Simulation summary

We ran DD-PBE0 on HSE06 geometries on the point defect Pt$_{\mathrm{i}}$ in diamond cubic Si (Fd-3m, cubic) (charge +1, spin 1/2, about C2h symmetry, nucleus: Si with 4 Si at 2.34 to 2.36 Å, 2.34 Å from the atom with the most spin, mean of 2 alike) (remark: probably depends on the cell's size; the isotropic part lacks core polarization) and found that its isotropic hyperfine constant a(²⁹Si) is 3.07 MHz and its b(²⁹Si) (A∥ = a + 2b) is -1.01 MHz.